DFT results

Compound, Space group, Case, Method, Result, observed
rhombohedral ZnNiFe4O8, R3m, -, r2SCAN, density 5.305 g/cm³; mean distance to the nearest neighbour 1.955 Å; lattice constant a 5.971 Å; lattice constant c 14.46 Å; mean distance from the Zn site to its 4 nearest neighbours 1.957 Å, "Zn0.5Ni0.5Fe2O4 (alloy, spinel, Fd-3m): density = 5.35 g/cm³ (ceramic, 298 K, X-ray density, X-ray diffraction)"
tetragonal KScSn2O6, P4/mmm, -, PBE, density 5.237 g/cm³; mean distance to the nearest neighbour 2.176 Å; lattice constant a 4.033 Å; lattice constant c 8.136 Å; mean distance from the Sn site to its 6 nearest neighbours 2.046 Å, -
hexagonal Ni2NBr, P-6m2, -, PBEsol, density 7.246 g/cm³; mean distance to the nearest neighbour 2.203 Å; lattice constant a 3.017 Å; lattice constant c 6.141 Å; mean distance from the N site to its 6 nearest neighbours 2.060 Å, -
cubic SrTiO3, Pm-3m, +2.4% uniaxial strain along [110], PBEsol, density 5.087 g/cm³; mean distance to the nearest neighbour 2.109 Å; shortest distance from Sr to its first shell of neighbours 2.739 Å; longest distance from Sr to its first shell of neighbours 2.821 Å; mean transverse strain -0.546 %, unstrained SrTiO3 (Pm-3m): density = 5.1 g/cm³
orthorhombic ordered In0.5Al0.5P, Pmn21, -, PBEsol, density 3.721 g/cm³; mean distance to the nearest neighbour 2.403 Å; lattice constant a 4.001 Å; lattice constant b 6.935 Å; lattice constant c 6.555 Å; mean distance from the P site to its first shell of neighbours 2.420 Å, -
trigonal MgGeNAs, P3m1, -, PBEsol, density 4.312 g/cm³; mean distance to the nearest neighbour 2.052 Å; lattice constant a 3.638 Å; lattice constant c 6.244 Å; mean distance from the As site to its 3 nearest neighbours 2.417 Å, -
B2 NiGa, -, -, PBE, density 8.568 g/cm³; mean distance to the nearest neighbour 2.529 Å; lattice constant a 2.920 Å; mean distance from the Ni site to its 8 nearest neighbours 2.529 Å, "a = 2.879 Å (β, CsCl type)"
rhombohedral ordered Cd0.75Mg0.25S0.375Se0.625, R3m, -, PBEsol, density 6.063 g/cm³; mean distance to the nearest neighbour 2.737 Å; lattice constant a 3.885 Å; lattice constant c 76.30 Å; mean distance from the Mg site to its 6 nearest neighbours 2.694 Å, -
tetragonal YIn2AlN4, I-4m2, -, PBEsol, density 6.864 g/cm³; mean distance to the nearest neighbour 2.161 Å; lattice constant a 4.630 Å; lattice constant c 9.063 Å; mean distance from the In site to its 6 nearest neighbours 2.338 Å, -
LaScO3, P3m1, -, PBEsol, density 5.681 g/cm³; mean distance to the nearest neighbour 2.180 Å; lattice constant a 3.679 Å; lattice constant c 5.780 Å; mean distance from the Sc site to its 4 nearest neighbours 2.098 Å, "LaScO3 (perovskite, Pnma): density = 5.786 g/cm³ (from unit-cell volume)"
monoclinic YInBN3, C2/m, -, PBEsol, density 5.756 g/cm³; mean distance to the nearest neighbour 1.809 Å; lattice constant a 15.55 Å; lattice constant b 3.121 Å; lattice constant c 6.474 Å; β of the conventional cell 109.6 °, -
orthorhombic ordered Sn0.5Ge0.5OSe, Cmmm, -, PBE, density 5.907 g/cm³; mean distance to the nearest neighbour 2.191 Å; lattice constant a 6.504 Å; lattice constant b 9.114 Å; lattice constant c 3.616 Å; mean distance from the Se site to its 3 nearest neighbours 2.616 Å, -
rhombohedral Cu3ISn2N, R3m, -, PBEsol, density 7.072 g/cm³; mean distance to the nearest neighbour 2.179 Å; lattice constant a 5.738 Å; lattice constant c 14.05 Å; mean distance from the Cu site to its first shell of neighbours 1.933 Å, -
cubic YTiO3, Pm-3m, -, r2SCAN, density 5.320 g/cm³; mean distance to the nearest neighbour 2.092 Å; lattice constant a 3.864 Å; mean distance from the Ti site to its 6 nearest neighbours 1.932 Å, -
monoclinic V3Mn3Si2, Pm, -, PBEsol, density 6.798 g/cm³; mean distance to the nearest neighbour 2.424 Å; lattice constant a 4.879 Å; lattice constant b 4.053 Å; lattice constant c 4.936 Å; β of the conventional cell 110.7 °, -
orthorhombic ordered Sn0.5Si0.25Ge0.25Se2, Pmmm, -, r2SCAN, density 5.280 g/cm³; mean distance to the nearest neighbour 2.558 Å; lattice constant a 3.809 Å; lattice constant b 8.845 Å; lattice constant c 9.054 Å; mean distance from the Se site to its first shell of neighbours 2.627 Å, -
trigonal Ga2Ge2Te5, P-3m1, -, rVV10, density 5.965 g/cm³; mean distance to the nearest neighbour 2.887 Å; lattice constant a 4.207 Å; lattice constant c 16.76 Å; mean distance from the Ga site to its 6 nearest neighbours 2.978 Å, -
orthorhombic Ti11VO24, Pmm2, -, PBE, density 3.427 g/cm³; mean distance to the nearest neighbour 1.868 Å; lattice constant a 7.508 Å; lattice constant b 9.054 Å; lattice constant c 6.853 Å; mean distance from the Ti site to its first shell of neighbours 2.178 Å, -
orthorhombic CaZrSb2Si2, Imm2, -, PBE, density 4.919 g/cm³; mean distance to the nearest neighbour 2.759 Å; lattice constant a 3.725 Å; lattice constant b 3.753 Å; lattice constant c 20.82 Å; mean distance from the Sb site to its first shell of neighbours 2.706 Å, -
GeBi3InTe7, P3m1, -, rev-vdW-DF2, density 7.234 g/cm³; mean distance to the nearest neighbour 3.042 Å; lattice constant a 4.360 Å; lattice constant c 23.81 Å; mean distance from the In site to its 6 nearest neighbours 3.048 Å, -
trigonal GeSi5, P3m1, -, PBEsol, density 2.883 g/cm³; mean distance to the nearest neighbour 2.358 Å; lattice constant a 3.868 Å; lattice constant c 9.471 Å; mean distance from the Ge site to its 4 nearest neighbours 2.385 Å, -
Ca2NiWO6, Fm-3m, -, PBEsol, density 6.011 g/cm³; mean distance to the nearest neighbour 2.077 Å; lattice constant a 7.734 Å; mean distance from the Ca site to its 12 nearest neighbours 2.735 Å, -
tetragonal Cu4GaNbO8, I-4m2, -, PBEsol, density 5.646 g/cm³; mean distance to the nearest neighbour 1.879 Å; lattice constant a 5.629 Å; lattice constant c 10.11 Å; mean distance from the Nb site to its 4 nearest neighbours 1.861 Å, -
cubic ordered Mg0.5Zn0.5Al2O4, F-43m, -, PBE, density 3.963 g/cm³; mean distance to the nearest neighbour 1.939 Å; lattice constant a 8.172 Å; mean distance from the Al site to its 6 nearest neighbours 1.935 Å, -